Computed values

LAK on r2SCAN geometries gives an O atom (bonded to 1 In and 2 Ga; 2.56 Å from the defect) at interstitial H (charge +1; as a hydroxyl; nearest metals Ga at 2.4 Å, Ga at 2.6 Å, In at 2.7 Å, In at 2.8 Å and In at 2.8 Å) in amorphous InGaZnO4 (remark: such values missed their lab check; a learned potential made the glass) a C_Q (e²qQ/h) of ¹⁷O of 5.40 MHz.